When Ta<sub>2</sub>PtAl (space group P4mm) is calculated with r²SCAN, the mean net atomic charge of Ta from Bader analysis is 0.21 e, the mean net atomic charge of Pt from Bader analysis is -1.72 e and the mean net atomic charge of Al from Bader analysis is 1.30 e.